DFT results

## InN6Sc5 (space group C2/m)
r2SCAN meta-GGA results
formation energy: -1.80 eV/atom

## S3SeTi2, atomically thin sheet, uniaxially strained by -2% along a shortest lattice vector
DFT-LDA results
transverse strain in the plane: 0.685 %

## C15 MgZn2, R32 starting configuration
GGA-PBEsol results
density of states within about 0.2 eV of the Fermi level: 0.227 states/eV per atom

## Bi2O6PbTi (space group R3)
r2SCAN meta-GGA results
remark: doubtful: it includes the strain energy of another functional's geometry
formation energy: -1.86 eV/atom